Computed values

We ran HSE06 on a neutral scandium vacancy in As6 Ca3 Hf1 Sc2 in C2/m, no. 12 (36-atom host supercell) and found that its electronic DOS in a window of about ±0.4 eV centered on the Fermi energy is 0.124 states/eV per atom. When MnRh5Se8 in I-4m2 is calculated with SCAN+rVV10 (remark: doubtful), the electronic DOS in a window of about ±0.4 eV centered on the Fermi energy is 0.364 states/eV per atom, the spin polarization P close to the Fermi level is 13.65 % and the maximum atom-resolved spin moment is 3.834 μB. When a neutral titanium vacancy (site 2 of 2) in Cr1 N4 Ti3 in R-3m, no. 166 (32-atom host supercell) is calculated with PBEsol, the electronic DOS in a window of about ±0.4 eV centered on the Fermi energy is 0.426 states/eV per atom, the spin polarization P close to the Fermi level is 14.43 %, the M_tot per cell is 8.152 μB and the maximum atom-resolved spin moment is 1.974 μB. We ran BLYP on Au1 B6 Ni11 Sr1 in Cm, no. 8 and found that its electronic DOS in a window of about ±0.4 eV centered on the Fermi energy is 0.480 states/eV per atom. We ran LDA on a neutral indium antisite on the scandium site in Ag3 In1 Sc3 Se8 in R-3m, no. 166 (30-atom host supercell) and found that its electronic DOS in a window of about ±0.4 eV centered on the Fermi energy is 0.433 states/eV per atom. We ran N12 on Ag5 Ba6 Pd1 in Cmmm, no. 65 and found that its electronic DOS in a window of about ±0.4 eV centered on the Fermi energy is 0.795 states/eV per atom. When a neutral platinum antisite on the lanthanum site in Al1 La1 Pt4 Zn2 in R-3m, no. 166 (32-atom host supercell) is calculated with HSE06, the electronic DOS in a window of about ±0.4 eV centered on the Fermi energy is 0.340 states/eV per atom. We ran HSE06 on a neutral manganese vacancy (site 1 of 2) in Fe1 Mn2 O9 Sr3 in P3m1, no. 156 (45-atom host supercell) and found that its electronic DOS in a window of about ±0.4 eV centered on the Fermi energy is 0.233 states/eV per atom, its spin polarization P close to the Fermi level is -48.18 %, its M_tot per cell is 6.999 μB and its maximum atom-resolved spin moment is 2.684 μB. When a substitutional zirconium impurity at the tantalum site in Al2 Ru3 Ta1 in P4/mmm, no. 123 (1/4 substitution) is calculated with r2SCAN+SOC, the electronic DOS in a window of about ±0.4 eV centered on the Fermi energy is 0.428 states/eV per atom. When La4P3F in Cmmm is calculated with LDA, the electronic DOS in a window of about ±0.4 eV centered on the Fermi energy is 0.391 states/eV per atom. We ran r2SCAN+SOC on a neutral gold antisite on the copper site in Au4 Cu1 in I4/mmm, no. 139 (25-atom host supercell) (remark: doubtful) and found that its electronic DOS in a window of about ±0.4 eV centered on the Fermi energy is 0.259 states/eV per atom. When Mg15 Sc1 in P-6m2, no. 187 is calculated with HSE06, the electronic DOS in a window of about ±0.4 eV centered on the Fermi energy is 0.405 states/eV per atom. We ran HISS on Cu substituting for Mg in MgTi3C in Pm-3m (1 in 7) and found that its electronic DOS in a window of about ±0.4 eV centered on the Fermi energy is 0.396 states/eV per atom. When a neutral nickel vacancy (site 4 of 4) in Ni7 P4 Sc3 in C2/m, no. 12 (28-atom host supercell) is calculated with LDA, the electronic DOS in a window of about ±0.4 eV centered on the Fermi energy is 0.612 states/eV per atom. We ran SOGGA on a substitutional gallium impurity at the copper site (site 1 of 2) in Ba2 Br2 Cu3 O4 in Fmmm, no. 69 (1/9 substitution) and found that its electronic DOS in a window of about ±0.4 eV centered on the Fermi energy is 0.183 states/eV per atom, its spin polarization P close to the Fermi level is 21.69 %, its M_tot per cell is 1.731 μB and its maximum atom-resolved spin moment is 0.480 μB. We ran PBEsol on a neutral aluminum antisite on the nickel site in Al2 Au3 Ni1 Zr2 in P3m1, no. 156 (32-atom host supercell) and found that its electronic DOS in a window of about ±0.4 eV centered on the Fermi energy is 0.464 states/eV per atom. We ran BEEF-vdW on ordered Zr0.75Ti0.25N in I4/mmm, no. 139 and found that its electronic DOS in a window of about ±0.4 eV centered on the Fermi energy is 0.425 states/eV per atom. When a neutral iridium antisite on the aluminum site (next to 3 Ir) in Ag2 Al4 Cu1 Ir1 in P3m1, no. 156 (32-atom host supercell) is calculated with LDA, the electronic DOS in a window of about ±0.4 eV centered on the Fermi energy is 0.297 states/eV per atom. When a substitutional cadmium impurity at the magnesium site in Al4 Mg1 Sr1 in P-3m1, no. 164 (1/9 substitution) is calculated with TM (remark: doubtful), the electronic DOS in a window of about ±0.4 eV centered on the Fermi energy is 0.501 states/eV per atom. When Pt1 Sr1 Zn1 in Pnma, no. 62 is calculated with BEEF-vdW, the electronic DOS in a window of about ±0.4 eV centered on the Fermi energy is 0.329 states/eV per atom. When a neutral selenium vacancy in Nb1 S3 Se1 W1 in Pm, no. 6 (36-atom host supercell) is calculated with r2SCAN+D3(BJ), the electronic DOS in a window of about ±0.4 eV centered on the Fermi energy is 0.338 states/eV per atom. When a substitutional phosphorus impurity at the carbon site (site 1 of 2) in C3 Ni1 Zr4 in P6_3/mmc, no. 194 (1/18 substitution) is calculated with r²SCAN, the electronic DOS in a window of about ±0.4 eV centered on the Fermi energy is 0.314 states/eV per atom. We ran r2SCAN+SOC on Mo6 Nb1 Ta5 in Immm, no. 71 and found that its electronic DOS in a window of about ±0.4 eV centered on the Fermi energy is 0.732 states/eV per atom. When Ag1 Ti2 in I4/mmm, no. 139 is calculated with optPBE-vdW, the electronic DOS in a window of about ±0.4 eV centered on the Fermi energy is 0.884 states/eV per atom. When Ba1 Mn2 Sn2 in I4/mmm, no. 139 is calculated with PBEsol, the electronic DOS in a window of about ±0.4 eV centered on the Fermi energy is 0.502 states/eV per atom and the maximum atom-resolved spin moment is 3.606 μB. We ran HISS on a neutral silver antisite on the aluminum site in ordered Ag3Ga0.5Al0.5 in P4/mmm, no. 123 (32-atom host supercell) and found that its electronic DOS in a window of about ±0.4 eV centered on the Fermi energy is 0.227 states/eV per atom. We ran r²SCAN on a neutral gallium vacancy (site 3 of 4) in Ag1 Ga10 La2 in C2/m, no. 12 (26-atom host supercell) and found that its electronic DOS in a window of about ±0.4 eV centered on the Fermi energy is 0.315 states/eV per atom. We ran HSE06 on a substitutional tungsten impurity at the tantalum site in Nb4 Si5 Ta2 in C2/c, no. 15 (1/8 substitution) and found that its electronic DOS in a window of about ±0.4 eV centered on the Fermi energy is 0.405 states/eV per atom. When a substitutional antimony impurity at the tin site (site 2 of 3) in Ca1 Pd6 Sn6 in C2/m, no. 12 (1/12 substitution) is calculated with r2SCAN+SOC, the electronic DOS in a window of about ±0.4 eV centered on the Fermi energy is 0.391 states/eV per atom. When a substitutional chlorine impurity at the oxygen site (next to 2 Ir and 1 Ru) in Ir1 O4 Ru1 in Cmmm, no. 65 (1/16 substitution) is calculated with r²SCAN, the electronic DOS in a window of about ±0.4 eV centered on the Fermi energy is 0.489 states/eV per atom. When a neutral chromium antisite on the tantalum site (site 1 of 3) in C3 Cr1 Ta2 in P-3m1, no. 164 (48-atom host supercell) is calculated with PBEsol (remark: doubtful), the electronic DOS in a window of about ±0.4 eV centered on the Fermi energy is 0.493 states/eV per atom, the spin polarization P close to the Fermi level is 24.70 %, the M_tot per cell is 10.24 μB and the maximum atom-resolved spin moment is 1.588 μB. When Fe substituting for Mo in Mo3Al2C in P4132 (1 in 12) is calculated with WC, the electronic DOS in a window of about ±0.4 eV centered on the Fermi energy is 0.653 states/eV per atom, the spin polarization P close to the Fermi level is -4.95 %, the M_tot per cell is 2.533 μB and the maximum atom-resolved spin moment is 2.068 μB.